compound	case	method	remark	zero-point correction to the reaction energy [eV]
otherwise clean Si(001)-2×1	reaction SH* → S* + H* (decomposition of an adsorbed fragment; the group's H moves to a surface Si atom that is two bonds from its site, and its S atom bonds to a surface Si atom that is two bonds from its site) at the two atoms of one dimer (Si-SH and Si-H), 2.36 nm² cell	r2SCAN+rVV10	its electronic state is in doubt	0.01